Task: estimate the r2SCAN + a Boltzmann size-effect model result for V₂GaC MAX phase (single-crystalline, (101̄1) top surface, in-plane current with I ⟂ [1̄21̄0], specularity parameter p = 0 at all surfaces) (remark: not checked against measurements; its bulk resistivity comes from a calculation that missed its lab check).
Answer: square-wire resistivity at 295 K and 5 nm linewidth 81.9 μΩ cm, square-wire resistivity at 295 K and 10 nm linewidth 61.5 μΩ cm and square-wire resistivity at 295 K and 20 nm linewidth 51.0 μΩ cm

Task: estimate the r2SCAN + a Boltzmann size-effect model result for Nb1 Rh3 [No. 194] (single-crystalline, (0001) top surface, in-plane current with I ⟂ [112̄0], specularity parameter p = 0 at all surfaces) (remark: not checked against measurements; its bulk resistivity comes from a calculation that missed its lab check).
Answer: square-wire resistivity at 295 K and 5 nm linewidth 28.1 μΩ cm, square-wire resistivity at 295 K and 10 nm linewidth 20.1 μΩ cm and square-wire resistivity at 295 K and 20 nm linewidth 15.7 μΩ cm

Task: estimate the r2SCAN + a Boltzmann size-effect model result for Hf1 Ni2 Si2 [No. 139] ((101) surface orientation, [010] transport direction, no grain boundaries, purely diffuse surface scattering) (remark: not checked against measurements; its bulk resistivity comes from a calculation that missed its lab check).
Answer: square-wire resistivity at 295 K and 5 nm linewidth 45.4 μΩ cm, square-wire resistivity at 295 K and 10 nm linewidth 29.9 μΩ cm and square-wire resistivity at 295 K and 20 nm linewidth 22.3 μΩ cm

Q: What does r2SCAN + a Boltzmann size-effect model give for In3 Ni2 [No. 164] (single-crystalline, (101̄1) top surface, in-plane current with I ⟂ [1̄21̄0], specularity parameter p = 0 at all surfaces) (remark: not checked against measurements; its bulk resistivity comes from a calculation that missed its lab check)?
A: The square-wire resistivity at 295 K and 5 nm linewidth is 48.8 μΩ cm, the square-wire resistivity at 295 K and 10 nm linewidth is 28.4 μΩ cm and the square-wire resistivity at 295 K and 20 nm linewidth is 18.1 μΩ cm.

Q: What does r2SCAN + a Boltzmann size-effect model give for bcc Ta (monocrystalline, zero surface specularity, mean over crystallographic orientations) (remark: not checked against measurements)?
A: The square-wire resistivity at 295 K and 5 nm linewidth is 22.2 μΩ cm, the square-wire resistivity at 295 K and 10 nm linewidth is 17.9 μΩ cm, the square-wire resistivity at 295 K and 20 nm linewidth is 15.8 μΩ cm and the square-wire resistivity at 295 K and 50 nm linewidth is 14.6 μΩ cm.

Task: estimate the r2SCAN + a Boltzmann size-effect model result for rock-salt ZrP (single-crystalline, (110) top surface, in-plane current with I ⟂ [11̄0], specularity parameter p = 0 at all surfaces) (remark: not checked against measurements; its bulk resistivity comes from a calculation that missed its lab check).
Answer: square-wire resistivity at 295 K and 5 nm linewidth 38.0 μΩ cm, square-wire resistivity at 295 K and 10 nm linewidth 33.0 μΩ cm and square-wire resistivity at 295 K and 20 nm linewidth 30.3 μΩ cm

Task: estimate the r2SCAN + a Boltzmann size-effect model result for Al5 Ni2 Zr1 [No. 139] (single-crystalline, (110) top surface, in-plane current with I ⟂ [11̄0], specularity parameter p = 0 at all surfaces) (remark: not checked against measurements; its bulk resistivity comes from a calculation that missed its lab check).
Answer: square-wire resistivity at 295 K and 5 nm linewidth 115 μΩ cm, square-wire resistivity at 295 K and 10 nm linewidth 71.2 μΩ cm and square-wire resistivity at 295 K and 20 nm linewidth 48.5 μΩ cm

Task: estimate the PBEsol + a Boltzmann size-effect model result for CrB-type ScSi [No. 63] (monocrystalline, zero surface specularity, mean over crystallographic orientations) (remark: not checked against measurements; its bulk resistivity comes from a calculation that missed its lab check).
Answer: square-wire resistivity at 295 K and 5 nm linewidth 83.4 μΩ cm, square-wire resistivity at 295 K and 10 nm linewidth 54.7 μΩ cm, square-wire resistivity at 295 K and 20 nm linewidth 40.3 μΩ cm and square-wire resistivity at 295 K and 50 nm linewidth 32.1 μΩ cm

Task: estimate the r2SCAN + a Boltzmann size-effect model result for gamma-TiAl (single-crystalline, (110) top surface, in-plane current with I ⟂ [11̄0], specularity parameter p = 0 at all surfaces) (remark: not checked against measurements; its bulk resistivity comes from a calculation that missed its lab check).
Answer: square-wire resistivity at 295 K and 5 nm linewidth 43.9 μΩ cm, square-wire resistivity at 295 K and 10 nm linewidth 34.0 μΩ cm and square-wire resistivity at 295 K and 20 nm linewidth 28.9 μΩ cm

Q: What does r2SCAN + a Boltzmann size-effect model give for AlB2-type ScB₂ (single-crystalline, (112̄0) top surface, in-plane current with I ⟂ [0001], specularity parameter p = 0 at all surfaces) (remark: not checked against measurements; its bulk resistivity comes from a calculation that missed its lab check)?
A: The square-wire resistivity at 295 K and 5 nm linewidth is 26.2 μΩ cm, the square-wire resistivity at 295 K and 10 nm linewidth is 17.3 μΩ cm and the square-wire resistivity at 295 K and 20 nm linewidth is 12.6 μΩ cm.

Task: estimate the r2SCAN + a Boltzmann size-effect model result for Ca1 Pt5 [No. 191] ((112̄0) surface orientation, [0001] transport direction, no grain boundaries, purely diffuse surface scattering) (remark: not checked against measurements; its bulk resistivity comes from a calculation that missed its lab check).
Answer: square-wire resistivity at 295 K and 5 nm linewidth 20.4 μΩ cm, square-wire resistivity at 295 K and 10 nm linewidth 17.3 μΩ cm and square-wire resistivity at 295 K and 20 nm linewidth 15.4 μΩ cm

Task: estimate the r2SCAN + a Boltzmann size-effect model result for WAlB MAB phase ((010) surface orientation, [001] transport direction, no grain boundaries, purely diffuse surface scattering) (remark: not checked against measurements; its bulk resistivity comes from a calculation that missed its lab check).
Answer: square-wire resistivity at 295 K and 5 nm linewidth 65.3 μΩ cm, square-wire resistivity at 295 K and 10 nm linewidth 43.8 μΩ cm and square-wire resistivity at 295 K and 20 nm linewidth 32.3 μΩ cm

Task: estimate the r2SCAN + a Boltzmann size-effect model result for L10 TiGa (single-crystalline, (001) top surface, in-plane current with I ⟂ [100], specularity parameter p = 0 at all surfaces) (remark: not checked against measurements; its bulk resistivity comes from a calculation that missed its lab check).
Answer: square-wire resistivity at 295 K and 5 nm linewidth 21.4 μΩ cm, square-wire resistivity at 295 K and 10 nm linewidth 16.7 μΩ cm and square-wire resistivity at 295 K and 20 nm linewidth 14.3 μΩ cm

Task: estimate the RPBE + a Boltzmann size-effect model result for Cu3Al [Pmmn] (averaged over orientations, single crystal with fully diffuse surfaces, with the a axis shorter than b) (remark: not checked against measurements; its bulk resistivity comes from a calculation that missed its lab check).
Answer: square-wire resistivity at 295 K and 5 nm linewidth 20.5 μΩ cm, square-wire resistivity at 295 K and 10 nm linewidth 12.8 μΩ cm, square-wire resistivity at 295 K and 20 nm linewidth 8.89 μΩ cm and square-wire resistivity at 295 K and 50 nm linewidth 6.50 μΩ cm

Task: estimate the r2SCAN + a Boltzmann size-effect model result for LiNi2Si [Fm-3m] ((110) top surface, current in that plane and perpendicular to [1-10], single crystal with fully diffuse surfaces) (remark: not checked against measurements; its bulk resistivity comes from a calculation that missed its lab check).
Answer: square-wire resistivity at 295 K and 5 nm linewidth 20.0 μΩ cm, square-wire resistivity at 295 K and 10 nm linewidth 13.7 μΩ cm and square-wire resistivity at 295 K and 20 nm linewidth 10.2 μΩ cm

Q: What does r2SCAN + a Boltzmann size-effect model give for Au3 Cd1 [No. 221] ((001) surface orientation, [100] transport direction, no grain boundaries, purely diffuse surface scattering) (remark: not checked against measurements; its bulk resistivity comes from a calculation that missed its lab check)?
A: The square-wire resistivity at 295 K and 5 nm linewidth is 24.5 μΩ cm, the square-wire resistivity at 295 K and 10 nm linewidth is 15.1 μΩ cm and the square-wire resistivity at 295 K and 20 nm linewidth is 10.4 μΩ cm.